DFT results

- short-circuited TiN(111)/Pca2_1-HfO2(001)/TiN(111) heterostructure with each electrode terminated by its Ti plane, 8 cation planes thick, rock-salt TiN strained to fit the film, abrupt single-domain model, polarization counted from cubic fluorite, with 1/2 O removed and 1/2 N added for each outermost cation at its top interface: r2SCAN+rVV10 (remark: not checked against measurements) energy difference between polarization states (up minus down) -0.08 J m-2, first-order estimate of the voltage applied to the top electrode for equal stability of both polarities 0.08 V
- amorphous InGaZnO_x (In/Ga/Zn molar ratio 4/2/3), O atom (neighbours Ga at 1.85 Å (which has 4 O), In at 2.14 Å (6 O), In at 2.26 Å (6 O); 2.76 Å from the defect) at an O vacancy with one H 2.8 Å away (charge 0; as H on metal; the missing O was bonded to 2 In and 1 Ga; the metals nearest to the vacant site are Ga at 1.8 Å, Ga at 2.3 Å, In at 2.4 Å, Zn at 2.5 Å and In at 2.9 Å): HSE06 on r2SCAN geometries (remark: not checked against measurements; a learned potential made the glass; it may ionize in a larger cell; this form is never the stable one in HSE06) one-third of the trace of the ¹⁷O hyperfine tensor -37.9 MHz, smallest-magnitude principal value of the ¹⁷O hyperfine tensor -31.6 MHz, principal ¹⁷O hyperfine coupling constant of intermediate magnitude -32.0 MHz, ¹⁷O HFC tensor principal value of greatest magnitude -50.1 MHz
- 4H-SiC (P63mc), K on Si's site, 4H polytype, quasi-cubic (k) Si site, charge +1, 2 unpaired electrons, no free-carrier scattering, 1e20 defects/cm³: HSE06 (partly with r2SCAN force constants) + T-matrix and Boltzmann transport (remark: the same calculation in r2SCAN missed its lab check on dopants that give free carriers; the defect's scattering is probably a little low; leaves out scattering by the defect's spin or reorientation; from a small supercell, whose images affect the defect strongly) ⟨τ_ph-def⁻¹⟩ at 2 THz 1.2 ns⁻¹, ⟨τ_ph-def⁻¹⟩ at 3 THz 10 ns⁻¹, ⟨τ_ph-def⁻¹⟩ at 4 THz 180 ns⁻¹, ⟨τ_ph-def⁻¹⟩ at 6 THz 110 ns⁻¹, ⟨τ_ph-def⁻¹⟩ at 8 THz 120 ns⁻¹, ⟨τ_ph-def⁻¹⟩ at 12 THz 110 ns⁻¹
- In-Ga-O in the amorphous phase (In:Ga at. ratio 1:1), Ga atom (bonded to 5 O; 3.83 Å from the defect) at interstitial H (charge +1; as a hydroxyl; nearest metals Ga at 2.4 Å, Ga at 2.5 Å, Ga at 2.5 Å, Ga at 2.6 Å and In at 3.2 Å): HSE06 on r2SCAN geometries (remark: such values missed their lab check; a learned potential made the glass) nuclear quadrupole coupling constant C_Q of ⁷¹Ga 17.3 MHz
- amorphous InGaZnO_x (In/Ga/Zn molar ratio 1/3/6), O atom (bonded to 2 In and 2 Zn; 2.47 Å from the defect) at an O vacancy holding two H (charge 0; as two H on metals; the missing O was bonded to 3 In and 1 Zn; nearest metals Zn at 2.3 Å, In at 2.3 Å, In at 2.4 Å, In at 2.5 Å and In at 3.0 Å): r²SCAN (remark: such values missed their lab check; a learned potential made the glass) ¹⁷O C_Q -2.76 MHz, asymmetry parameter η of the electric field gradient tensor 0.72
- H-modified TiN(100) (11.2 H nm⁻² added to the bare surface), recoil ejection of TiH from the surface, collective outward surface-normal kick of TiH, 4 Ti-N and 1 Ti-H substrate bonds, Ti 2.67 Å below the highest atom, 0.71 nm² cell, 0 K: r2SCAN molecular dynamics (remark: not checked against measurements; it passes close to another atom) recoil energy at the ejection threshold 8.63 eV, recoil-threshold to frozen-atom-removal energy ratio 1.09
- Si dangling bond (backed by two Si and one O) with added O near the interface of HfO2/SiO2 on Si(001), depth 0.6 Å in the Si, upper (001) face against SiO2, interface 1: HISS (remark: one site in one model; shallow levels aren't counted; a lower structure may be missing; the passivant also bonds to other atoms; the defect moves or rebonds away from this site) preferred charge state for a Fermi level at the Si valence-band edge 1 e, q at E_F = E_CBM of Si -1 e
- Ru self-diffusion along the coincidence interface of Ru(0001) with Al-terminated α-Al2O3(0001), 3:1 surface unit cells, twist angle 30°, in-plane strain in Al2O3 of -1.6% and -1.6%: r²SCAN (remark: this method missed its lab check; an idealized interface; not relaxed in its magnetic state; the cell's two interfaces act on each other across the thin layer) VFE of Ru 1.27 eV